Simulation summary

According to HSE06 on r2SCAN geometries, an O atom (bonded to 3 In at 2.09 to 2.17 Å) in a-In₂O₃ (quenched structure 3, no defects) (remark: such values missed their lab check; a learned potential made the glass) has a ¹⁷O quadrupole coupling constant (C_Q) of 5.25 MHz.